DFT results

At the WC level, the (100) surface of InGaS2 (space group Pmn21) (5.7 Å film) shows an E_vac − E_CBM of 4.75 eV. At the r2SCAN+rVV10 level, an atomically thin sheet of ordered GeS₀.₅Se₀.₅ (space group P2₁/m, #11) (number of layers: 1) shows an E_vac − E_CBM of 3.28 eV. According to LDA, an atomically thin sheet of Sb₂SSeTe (space group R3m, #160) (number of layers: 1) (remark: doubtful) has an E_vac − E_CBM of 5.01 eV. At the LDA level, K₄HfCS₆(010) surface (space group Imm2, #44) (thickness t = 17.0 Å) shows an E_vac − E_CBM of 2.90 eV. At the PBE level, ordered AlAs₀.₅Sb₀.₅(11-20) surface (space group R3m, #160) (thickness t = 8.5 Å) shows an E_vac − E_CBM of 4.14 eV. According to AM05, an atomically thin sheet of MoSSe (space group P6₃mc, #186) (number of layers: 1) (remark: doubtful) has an E_vac − E_CBM of 3.52 eV. At the HSE06@PBE level, an atomically thin sheet of boron phosphide (space group P-6m2, #187) (2 layers thick) (remark: doubtful) shows an E_vac − E_CBM of 4.34 eV. According to LAK, sodium lanthanum oxide(110) surface (space group I4₁/amd, #141) (thickness t = 10.2 Å) has an E_vac − E_CBM of 1.50 eV.